Calculated properties

Formula, Space group, Theory, Electron DOS effective mass [m₀], Conduction-band effective DOS at 300 K [cm^-3], E_CB2 − E_CB1 [eV], Effective mass of a hole (m*h) [m₀], mdh* [m₀], NV (300 K) [cm^-3]
Rb₄Cd₃F₁₀, I4/mmm, DFT-r2SCAN, 0.51, 9.2e+18, 0.57, 1.9, 3.7, 1.8e+20